Computed values

| Compound | Case | Method | Remark | Result |
|---|---|---|---|---|
| low-cristobalite SiO₂ (101) facet terminated by single silanols at 4.9/nm² | C atom (in C2H4O; bonded to 3 H and C) of reacted MeCHO (turned into C2H5O2 (with OH from the slab, on Si)), coverage = 0.61/nm2 | PBEsol ΔSCF on r2SCAN+rVV10 geometries | not checked against measurements; other products may be lower | core-level C 1s binding-energy shift (relative to C bonded to 3 H and C in gaseous MeCHO) -0.91 eV |
| the reactant complex of the gas-phase reaction MoF6 + Si(NH2)(OSiH3)3 → Mo(NH2)F5 + SiF(OSiH3)3 | singlet; second reactant: a molecular model of an amino group on oxide; surface modeled: silicon oxynitride | r2SCAN-D4//ωB97X-D3(BJ) | not checked against measurements | enthalpy at 298 K relative to the separated reactants -45.1 kJ/mol |
| clean tungsten (110) surface | reaction [C5H7O2]* + MoCp2H2 → H* + [C5H7O2]MoH(C5H5)2* (MoCp2H2 = bis(cyclopentadienyl)dihydridomolybdenum) at a full inhibitor layer of acetylacetone (enol) (bound by Hacac → C5H7O2* + ½ H2; 2.7 per nm²), cell footprint 1.48 nm², gas pressure set to 10 Pa | transition-state theory on r2SCAN+rVV10 | not checked against measurements; from a constrained structure, not a true saddle; with estimated vibrations | log10 of the prefactor of the reaction from the adsorbed state in s⁻¹ (250 °C) 12.0; log10 of the rate constant of the reaction from the adsorbed state in s⁻¹ (250 °C) -41.7 |
| monoclinic hafnia | Ti-for-Hf substitution (Ti_{Hf}), charge -2, spin 1, about C1 symmetry, nucleus: Hf with 7 O at 1.97 to 2.29 Å, 3.92 Å from the atom with the most spin | HSE06 hybrid DFT | hardly checked against measurements for such a metal; the isotropic part lacks core polarization | isotropic ¹⁷⁷Hf hyperfine coupling a 2.12 MHz; axial ¹⁷⁷Hf hyperfine coupling b (A∥ = a + 2b) -0.14 MHz |